We ran DFT (r2SCAN) on triclinic Sn2HgBi2 (100) [P-1, #2] (17.6 Å film) and found that its N(E) within ~0.2 eV of E_F is 0.444 states/eV per atom.
When trigonal TiNbNi2Zn2 [P-3m1, #164] is calculated with r2SCAN+rVV10, the N(E) within ~0.2 eV of E_F is 0.410 states/eV per atom.
When monoclinic PtPdZn4 (110) [C2/m, #12] (13.4 Å film) is calculated with N12, the N(E) within ~0.2 eV of E_F is 0.335 states/eV per atom.
When tetragonal CsCuF3 (100) [I4/mcm, #140] (12.9 Å film) is calculated with rev-vdW-DF2 (remark: doubtful), the N(E) within ~0.2 eV of E_F is 0.218 states/eV per atom.
When tetragonal YCu4Al2 [I4/mmm, #139] is calculated with DFT (PBEsol), the N(E) within ~0.2 eV of E_F is 0.382 states/eV per atom, the G_H is 57.39 GPa, the modulus of elasticity (Hill average) is 148.6 GPa, the elastic tensor component C11 is 221.4 GPa, the elastic tensor component C12 is 91.73 GPa and the elastic tensor component C13 is 55.17 GPa.
When a (111) film of Ir6Al2B (about 9 Å thick (on the ordered crystal's own axes), with Cd for the outermost Al) is calculated with MS-PBEl, the N(E) within ~0.2 eV of E_F is 0.801 states/eV per atom.
We ran vdW-DF3-opt1 on the (010) surface of Sr2MgPt2Sn3 [Cm] (6.6 Å film) and found that its N(E) within ~0.2 eV of E_F is 0.481 states/eV per atom.
We ran hybrid DFT (HSE06) on tetragonal Ni5Cu (110) [P4/mmm, #123] (3.5 Å film) (remark: doubtful: the cells may be in different spin or electronic states, so their differences needn't come from the stated change) and found that its N(E) within ~0.2 eV of E_F is 0.239 states/eV per atom, its spin polarization near the Fermi level is 0.76 % and its largest local magnetic moment (spin contribution) is 0.996 Bohr magnetons.